Computed values

With DD-r2SCAN, we obtain for P on Hf's site in monoclinic HfO2 in P21/c (net spin 0 μB at charge +1 and 1 μB at charge 0, in a metastable form at charge 0) (remark: one charge is never the lowest (negative U); such values missed their lab check) a Franck–Condon energy EFC in final charge state +1, from the ground-state geometry of initial charge state 0 of 1.37 eV, a Huang–Rhys factor in charge state +1, starting from the geometry of charge state 0 of 44, an effective mode energy in charge state +1, one-dimensional +1/0 configuration coordinate of 27 meV and an effective mode energy in charge state 0, one-dimensional +1/0 configuration coordinate of 26 meV.